DFT results

Ga₄SbSe₃ (I4/mmm); r2SCAN+rVV10; bulk modulus: 69 GPa
Ca₂CuIn₃ (P3m1); r2SCAN meta-GGA; bulk modulus: 46 GPa
NaCd₂ (P6/mmm); DFT (PBEsol); bulk modulus: 33 GPa
MgBe2As2 (P-3m1); r2SCAN meta-GGA; bulk modulus: 82 GPa
CoGeS (P2₁/c); r2SCAN meta-GGA; bulk modulus: 139 GPa
Hf₂TcAl (P4/mmm); r2SCAN meta-GGA; bulk modulus: 154 GPa
Sc2ZrN3 (Immm); r2SCAN meta-GGA; bulk modulus: 231 GPa
Hf₁₁Ga₁₀ (I4/mmm); r2SCAN meta-GGA; bulk modulus: 130 GPa
LuB₂C₂ (P4/mbm); r2SCAN meta-GGA; bulk modulus: 193 GPa
BaGa₁₂O₁₉ (P6₃mc); r2SCAN meta-GGA; bulk modulus: 186 GPa
Nd₂Cu₂Hg (Cmmm); r2SCAN meta-GGA; bulk modulus: 68 GPa
CuIrO₄ (Cmmm); r2SCAN meta-GGA; bulk modulus: 208 GPa
Sc₂GeTe (R-3m); r2SCAN+rVV10; bulk modulus: 74 GPa
CaNb2Ru3 (P4/mmm); r2SCAN meta-GGA; bulk modulus: 142 GPa
La3Cu2In3 (C2/m); r2SCAN meta-GGA; bulk modulus: 54 GPa
RbLiCrO₄ (P31c); r2SCAN meta-GGA; bulk modulus: 33 GPa
Cr₂GaC MAX phase; DFT-LDA; bulk modulus: 217 GPa [experimental value: bulk modulus 188 GPa (MAX phase)]
Ba₅Bi₃ (P6₃/mcm); r2SCAN+rVV10; bulk modulus: 27 GPa
Hf₂Te (C2/m); r2SCAN+rVV10; bulk modulus: 89 GPa
MgO (F-43m); r2SCAN meta-GGA; bulk modulus: 126 GPa [experimental value: MgO (periclase, Fm-3m): bulk modulus 163 GPa (adiabatic)]
Ta₂Au (Fmmm); r2SCAN meta-GGA; bulk modulus: 206 GPa
PrZn2Ga2 (I4/mmm); r2SCAN meta-GGA; bulk modulus: 83 GPa
ScPt7Ge2 (I4/mmm); r2SCAN meta-GGA; bulk modulus: 206 GPa
Li₂RhGa (F-43m); r2SCAN meta-GGA; bulk modulus: 90 GPa